{"compound": "TiO2(B)", "space_group": "C2/m", "system": "-0.5% uniaxial strain along [100]", "method": "r²SCAN", "longest O bond length in the first coordination shell [Å]": 2.129, "mean transverse strain ε_trans [%]": 0.157}
{"compound": "orthorhombic perovskite InBiO3", "space_group": "Pna2_1", "system": "under biaxial strain of +0.75% in the (100) plane", "method": "r²SCAN", "longest O bond length in the first coordination shell [Å]": 2.511, "lattice strain Δd/d0 of the (100) planes [%]": -0.711}
{"compound": "LiH3O2", "space_group": "C2/m", "system": "under biaxial strain of +1.5% in the (001) plane", "method": "HSE06+D3", "longest O bond length in the first coordination shell [Å]": 1.002, "lattice strain Δd/d0 of the (001) planes [%]": -1.552}
{"compound": "orthorhombic ZrCaO3", "space_group": "Pnma", "system": "at a pressure of 12 GPa", "method": "HSE06", "longest O bond length in the first coordination shell [Å]": 2.377, "ΔV/V0 [%]": -6.224}
{"compound": "C5FeO5", "space_group": "C2/c", "system": "at a pressure of 4 GPa", "method": "r²SCAN+D3(BJ)", "longest O bond length in the first coordination shell [Å]": 1.144, "ΔV/V0 [%]": -17.08}
{"compound": "C6H14F2N2O10Sn2", "space_group": "P-1", "system": "at a pressure of 3 GPa", "method": "r²SCAN+rVV10", "longest O bond length in the first coordination shell [Å]": 1.270, "ΔV/V0 [%]": -8.877}
{"compound": "C4H8N2O3", "space_group": "P21", "system": "at 2 GPa", "method": "HSE06+D3", "longest O bond length in the first coordination shell [Å]": 1.260, "ΔV/V0 [%]": -7.030}
{"compound": "LaTaO4", "space_group": "Cmc21", "method": "HSE06", "longest O bond length in the first coordination shell [Å]": 2.081}
{"compound": "C11H13ClN2O", "space_group": "P-1", "system": "under uniaxial strain of +1.5% in the [100] direction", "method": "HSE06+D3", "longest O bond length in the first coordination shell [Å]": 1.004}
{"compound": "VNbZnO6", "space_group": "Cm", "system": "under uniaxial strain of +2% in the [100] direction", "method": "HSE06", "longest O bond length in the first coordination shell [Å]": 2.083, "mean transverse strain ε_trans [%]": -0.573}
{"compound": "BiNiBa4O8", "space_group": "Cmmm", "system": "under uniaxial strain of +3% in the [001] direction", "method": "r²SCAN", "longest O bond length in the first coordination shell [Å]": 2.158, "mean transverse strain ε_trans [%]": -0.693}
{"compound": "brownmillerite Fe2Sr2O5", "space_group": "Pbcm", "method": "r²SCAN", "longest O bond length in the first coordination shell [Å]": 1.955}